orthorhombic elemental selenium [No. 51], +0.75% isotropic strain within the (010) plane by DFT (LDA) -> density of electronic states g(E) within roughly 0.2 eV on either side of the Fermi level 0.513 states/eV per atom
rhombohedral ordered HTa0.5Nb0.5S3 [No. 146] by PBE+D3(BJ) -> V/N 16.1 Å³/atom